## MnMg₂Br₆ (P-31m, #162)
DD-RSH-CAM results
magnetic moment: 0.56 μB/atom

## Pd₂Cr₃V₃ (R32, #155)
rev-vdW-DF2 results
magnetic moment: 0.00 μB/atom

## BaMnAs2O8 (C2/m), (100) surface, 12.1 Å film
DFT-PBEsol results
remark: not the ground state
magnetic moment: 0.14 μB/atom

## Tl2MnBr6 (Fm-3m)
PBEsol+SOC results
magnetic moment: 0.33 μB/atom

## beta-CrRbCl₃, (100) face, 6.0 Å slab
HISS results
remark: not the ground state
magnetic moment: 0.80 μB/atom

## Co₃MoGe₄ (R3, #146)
WC results
magnetic moment: 0.12 μB/atom

## Al₂Ni₃Co₂ (C2/m, #12), (100) face, 11.2 Å slab
DFT-HSE06 results
remark: doubtful: the cells may be in different spin or electronic states, so their differences needn't come from the stated change
magnetic moment: 0.71 μB/atom

## MoYO₄ (I4₁/amd, #141)
AM05 results
magnetic moment: 0.16 μB/atom